Calculated properties

compound & system & theory & remark & Bader charge of the reacting Pt atom at the transition state [e] & Bader charge of the reacting C atom at the transition state [e] & Bader charge of the reacting H atom at the transition state [e] \\
\hline
clean (111) surface of platinum & reaction MoCp2H2 → C10H11Mo* + H* (by C-H scission; MoCp2H2 = bis(cyclopentadienyl)dihydridomolybdenum), slab cell with a surface area of 1.07 nm² & r2SCAN+rVV10 & its electronic state is in doubt & -0.02 & -0.20 & 0.12 \\